KLaCrOsO6 in F-43m by r2SCAN -> largest atomic moment 2.36 μB, magnetisation 0.58 T
manganese ferrite in R3m by HSE06 -> largest atomic moment 4.15 μB, magnetisation 0.76 T, lead of parallel spins over the best other order -168 meV per magnetic atom; vs experiment: MnFe2O4 (jacobsite, Fd-3m): saturation magnetisation = 0.503 T; MnFe2O4 (spinel, Fd-3m): ordered moment = 4.6 μB (for Mn, 4.2 K, tetrahedral A site, neutron diffraction)
Sc2Re3Fe in P63/mmc by r2SCAN -> largest atomic moment 2.64 μB, magnetisation 0.00 T, size of the spin polarisation at Fermi level 0.0 %, lead of parallel spins over the best other order -22 meV per magnetic atom
TiVF8 in P4/mmm by r2SCAN+U -> largest atomic moment 0.76 μB, magnetisation 0.00 T, lead of parallel spins over the best other order -28 meV per magnetic atom